MgV7O8 (space group Fm-3m) was studied in r2SCAN, where its density ρ equals 5.37 g/cm³ and its cohesive energy equals 5.87 eV atom⁻¹.

Within r2SCAN+U, Cr₂MgK₄F₁₁ (space group C2/c) is found to have a density ρ of 3.09 g/cm³.

Within r2SCAN, Al₃AuLa (space group I4mm) is found to have a modulus of rigidity (G) of 53.7 GPa and a Young modulus of 135 GPa.

Within r2SCAN+U, Mo₃O₅ (space group C2/c) is found to have a maximum local magnetic moment of 1.61 μ_B and a saturation magnetization of 0.00 T.

BiCsF₄ (space group P6₃/mmc) was studied in HSE06, where its magnetic moment equals 0.0 Bohr magnetons per atom.

Within r2SCAN+U+rVV10, FeMnCl₄ (space group R-3m) (remark: the magnetic order is undecided) is found to have a magnetic moment of 0.2 Bohr magnetons per atom.

LiScHfO4 (space group P2/m) was studied in HSE06, where its magnetic moment equals 0.0 Bohr magnetons per atom.

BeRu₂Zr (space group Fm-3m) was studied in r2SCAN, where its cell volume per atom equals 14 A^3/atom.

Within r2SCAN, Rh₂Hf₃Lu (space group Fmm2) (remark: the magnetic order is undecided) is found to have a maximum local magnetic moment of 0.14 μ_B, a saturation magnetization of 0.07 T, a spin polarization ratio at the Fermi energy (absolute value) of 9 % and an energy of the lowest non-ferromagnetic order relative to the ferromagnetic state of 4 meV per magnetic atom.

ZnScSi (space group Pnma) was studied in r2SCAN, where its magnetic moment equals 0.0 Bohr magnetons per atom.

Cd₂Tl₂Te₃ (space group C2/m) was studied in r2SCAN, where its density ρ equals 6.68 g/cm³, its E_compound − E_competing phases equals 45 meV atom⁻¹ and its cohesive energy equals 2.30 eV atom⁻¹.

Within r2SCAN+rVV10, FeNiSi (space group P63/mmc) is found to have a maximum local magnetic moment of 2.52 μ_B, a saturation magnetization of 0.00 T, a spin polarization ratio at the Fermi energy (absolute value) of 0.0 % and an energy of the lowest non-ferromagnetic order relative to the ferromagnetic state of -59.5 meV per magnetic atom.

Within r2SCAN+rVV10, Y₃CBr₃ (space group R-3) (remark: the magnetic order is undecided) is found to have a magnetic moment of 0.1 Bohr magnetons per atom.

Within r2SCAN+rVV10, rhombohedral PbCsF₃ is found to have a formation enthalpy of -2.7 eV atom⁻¹.

Within r2SCAN, Cr₂S₃ (space group P-31c) (remark: the magnetic order is undecided) is found to have a magnetic moment of 0.3 Bohr magnetons per atom.

Na₃Ta₃O₁₂B₂ (space group P-62m) was studied in r2SCAN, where its theoretical E_g equals 3.2 eV.